Calculations on a substitutional vanadium impurity at the Al site in AlCa3P3 (P6_3/m) with derived from HSE06, and from the study of a defect (r2SCAN, against HSE06's band edges) yield a distance of V's acceptor level from the nearer band edge of 0.37 eV.